compound & symmetry & case & functional & remark & E_form [eV per atom] \\
\hline
hexagonal FeTe & - & initial space group P63/mmc & LAK & doubtful: it includes the strain energy of another functional's geometry & 0.4 \\
ordered Sn0.75Ge0.25O & Cm, No. 8 & - & DFT (LDA) & doubtful: it includes the strain energy of another functional's geometry & -1.5 \\
Li3TlTe3 & Pm-3m, No. 221 & - & MACE-MPA-0 (machine-learned potential) & - & -0.6 \\
GaAl2P2As & Imm2, No. 44 & - & PET-OMAD-S (machine-learned potential) & - & -0.5 \\
Mn3Co5 & Im-3m, No. 229 & - & PET-OMat-S (machine-learned potential) & - & 0.0 \\
SrSnSe3 & Pnma, No. 62 & - & DFT (LDA) & doubtful: it includes the strain energy of another functional's geometry & -1.0 \\
AuHgPbP2 & Cm & - & DFT (PBEsol) & - & 0.0 \\
HoFe2Ga3 & Cmcm, No. 63 & - & DFT (PBE) & - & -0.3 \\
TaP & I41md, No. 109 & - & WC & - & -1.0 \\
GaAl7P8 & Pm & - & optB88-vdW & doubtful: it includes the strain energy of another functional's geometry & -0.7 \\
Ag5Cu2Sn5 & P3m1 & - & DFT (LDA) & doubtful: it includes the strain energy of another functional's geometry & 0.2 \\
Sn3Si2GeS12 & P1 & - & DFT (PBE) & - & -0.3 \\